{"formula": "VNi3 on Ge(110)", "xc": "r²SCAN with HSE06 band edges", "remark": "this method failed its lab check", "n-type Schottky barrier [eV]": 0.52, "p-type Schottky barrier [eV]": 0.13}
{"formula": "GaN–amorphous Ti0.7Hf0.3O2 interface", "xc": "r²SCAN with hybrid band edges", "remark": "a learned potential made the glass; this method failed a lab check: barrier for electrons", "conduction-band offset ΔEc (Ti0.7Hf0.3O2 minus GaN) [eV]": 0.823}
{"formula": "LiZn(110)/Y3GaO6(110) Schottky contact", "xc": "r²SCAN+rVV10 with HSE06 band edges", "remark": "this method failed a lab check: a barrier's change between two metals on one substrate", "n-type Schottky barrier [eV]": 1.11, "p-type Schottky barrier [eV]": 4.32}
{"formula": "Hf(0001) in contact with BeO(10−10)", "xc": "r²SCAN+rVV10 with HSE06 band edges", "n-type Schottky barrier [eV]": 4.62}
{"formula": "LaMg(100)/InGaSb2(001) [zincblende (100)] Schottky contact", "xc": "r²SCAN+rVV10 with HSE06 band edges", "remark": "this method failed a lab check: a barrier's change between two metals on one substrate", "n-type Schottky barrier [eV]": -0.03, "p-type Schottky barrier [eV]": 0.14}
{"formula": "Te impurity at the As site of the NiAl(001)/GaAs(001) heterointerface", "case": "impurity sheet density 1.56×10¹⁴ cm⁻²", "xc": "HSE06", "remark": "a lone dopant may differ; an idealized interface; the same calculation in r2SCAN failed its lab check on Si and Ge", "n-type Schottky barrier height [eV]": 0.47, "valence-band Schottky barrier [eV]": 0.88}
{"formula": "PdCu3(100)/Hf2N2S(01-11) Schottky contact", "xc": "r²SCAN+rVV10 with HSE06 band edges", "remark": "this method failed a lab check: a barrier's change between two metals on one substrate", "n-type Schottky barrier [eV]": 0.60, "p-type Schottky barrier [eV]": 1.15}
{"formula": "P42/mnm V8N(110) on Ima2 Ba2In2O5(100)", "xc": "r²SCAN+rVV10 with HSE06 band edges", "remark": "this method failed a lab check: a barrier's change between two metals on one substrate", "n-type Schottky barrier [eV]": -0.58, "p-type Schottky barrier [eV]": 2.76}
{"formula": "VNi2 deposited on 4H-SiC(000-1)", "xc": "r²SCAN with HSE06 band edges", "remark": "this method failed its lab check", "n-type Schottky barrier [eV]": 1.02, "p-type Schottky barrier [eV]": 2.12}
{"formula": "Sr deposited on β-Ga2O3(001)", "xc": "r²SCAN with HSE06 band edges", "remark": "this method failed its lab check", "n-type Schottky barrier [eV]": 0.50, "p-type Schottky barrier [eV]": 3.69}
{"formula": "Sn(100) on ZnGa2O4(001) (spinel structure)", "xc": "r²SCAN+rVV10 with HSE06 band edges", "n-type Schottky barrier [eV]": 0.37}
{"formula": "Si–amorphous Hf0.6Sc0.4O1.8 interface", "xc": "r²SCAN with hybrid band edges", "remark": "a learned potential made the glass; this method failed its lab check", "conduction-band offset ΔEc (Hf0.6Sc0.4O1.8 minus Si) [eV]": 1.491, "valence-band offset ΔEv (barrier for holes from Si into Hf0.6Sc0.4O1.8) [eV]": 3.466}
{"formula": "RuAl(110) in contact with β-gallia-structured Al2O3(100)", "xc": "r²SCAN+rVV10 with HSE06 band edges", "n-type Schottky barrier [eV]": 2.73}
{"formula": "LaS deposited on GaN(000-1)", "xc": "r²SCAN with HSE06 band edges", "remark": "this method failed its lab check", "n-type Schottky barrier [eV]": 1.36, "p-type Schottky barrier [eV]": 1.79}
{"formula": "Ti(0001) in contact with Li2O(110)", "xc": "r²SCAN+rVV10 with HSE06 band edges", "n-type Schottky barrier [eV]": 2.23}
{"formula": "ML SnSe2 in contact with NbS2", "xc": "r²SCAN+rVV10 with HSE06 band edges", "remark": "this method failed a lab check: a barrier's change between two contacts, against spectra", "n-type Schottky barrier [eV]": 0.992, "p-type Schottky barrier [eV]": 0.443}